First-principles data

Calculations on MnP-type zirconium monotelluride (space group No. 62) with DFT-PBE yield an energy of formation of -0.89 eV/atom. With DFT-PBE, we obtain for a sheet of CrNbS4 (space group Cm) (1 layer) (remark: doubtful: it includes the strain energy of another functional's geometry) an energy of formation of -0.84 eV/atom.